Calculated properties

According to HSE, Cd substituting for Ga in hexagonal gallium mononitride (charge 0, spin 1/2, about Cs symmetry, nucleus: Ga with 4 N at 1.93 to 1.94 Å, 1.94 Å from the atom with the most spin, mean of 2 alike) has a quadrupole coupling eQVzz/h of ⁶⁹Ga of 11.9 MHz, a field-gradient asymmetry η of 0.27, a net spin on the atom (in its Voronoi cell) of -0.006 electrons, a net s spin on the atom (in its PAW sphere) of -0.005 electrons, a net p spin on the atom (in its PAW sphere) of -0.009 electrons and a net d spin on the atom (in its PAW sphere) of 0.009 electrons.